Calculated properties

Compound	Space group	Case	Functional	Remark	Substitution energy [eV]
HfTi2MoN4	P3m1	V substituting for Hf, 1 in 4	PET-OMat-S (machine-learned potential)	-	0.78
tetragonal Mg₄P₂Se	P4/mmm	Te incorporated on the Se sublattice, sublattice concentration 1/4	DFT-PBE	doubtful: it includes the strain energy of another functional's geometry	1.42
Sr2TiSnO6	I4/m	Ga substituting for Sn, 1 in 4	SevenNet-l3i5 (machine-learned potential)	-	0.68
BaSrZrGeO6	F-43m	La substituting for Ba, 1 in 4	DFT-r2SCAN	-	0.94
zinc-blende Si₀.₅Ge₀.₅	F4̄3m	P incorporated on the Ge sublattice, sublattice concentration 1/16	PET-MAD-S 1.6 (machine-learned potential)	-	0.12
cubic CsHg₂	Fd3̄m	K incorporated on the Cs sublattice, sublattice concentration 1/8	optB88-vdW	doubtful: it includes the strain energy of another functional's geometry	0.00
monoclinic Y₂Sc₃N₅	C2/m	O incorporated on the N sublattice (next to 3 Sc and 3 Y), sublattice concentration 1/15	DFT (LDA)	doubtful: it includes the strain energy of another functional's geometry	-3.55
CdSnSb2	R3m	S substituting for Sb (next to 1 Cd and 3 Sn), 1 in 14	DFT-r2SCAN	doubtful: it includes the strain energy of another functional's geometry	0.16
TiN	-	P incorporated on the N sublattice, sublattice concentration 1/16	DFT-r2SCAN	-	4.33
V2AlC MAX phase	P63/mmc	N substituting for C, 1 in 8	DFT (LDA)	doubtful: it includes the strain energy of another functional's geometry	-2.09
monoclinic TiSiO₄	P2	Sb incorporated on the Ti sublattice (site 2 of 2), sublattice concentration 1/6	DFT-r2SCAN	doubtful: it includes the strain energy of another functional's geometry	6.91
hexagonal TaAsCl	P6̄m2	Te incorporated on the Cl sublattice, sublattice concentration 1/8	DFT (LDA)	doubtful: it includes the strain energy of another functional's geometry	1.05
kesterite-type Cu₂ZnSnS₄	-	In incorporated on the Zn sublattice, sublattice concentration 1/4	DFT (LDA)	doubtful: it includes the strain energy of another functional's geometry	0.90
rhombohedral BaSrTi₂O₆	R3m	Cl incorporated on the O sublattice (6-fold site), sublattice concentration 1/18	MACE-MPA-0 (machine-learned potential)	-	2.65
cubic SrPd₃O₄	Pm3̄n	N incorporated on the O sublattice, sublattice concentration 1/16	SevenNet-l3i5 (machine-learned potential)	-	2.83
rhombohedral ordered Mg₀.₅Zn₀.₅Se	R3m	Ag incorporated on the Zn sublattice, sublattice concentration 1/7	PBE+D3(BJ)	doubtful: it includes the strain energy of another functional's geometry	2.15